PET-OMat-S (machine-learned potential) predicts that Re$_3$Cr$_2$ in P4/mmm (remark: without LO-TO splitting) has a highest phonon wavenumber at q = 0 (without LO–TO splitting) of 228 cm⁻¹.